At the DFT-r2SCAN level, cubic perovskite SrPdH$_{3}$ shows a nearest neighbours (Pd–H) of 1.91 Å and a nearest neighbours (Sr–H) of 2.70 Å.

At the DFT-r2SCAN level, LaAuSn (space group F-43m) shows a nearest neighbours (Au–Sn) of 3.02 Å and a nearest neighbours (La–Au) of 3.02 Å.

According to r2SCAN+rVV10, CsNiS (space group C2/m) has a nearest neighbours (Ni–S) of 2.14 Å and a nearest neighbours (Cs–Ni) of 3.33 Å.

At the DFT-r2SCAN level, Sc2Ni2Rh4B (space group I4/mmm) shows a nearest neighbours (Ni–B) of 1.98 Å, a nearest neighbours (Rh–B) of 2.06 Å and a nearest neighbours (Sc–Rh) of 2.75 Å.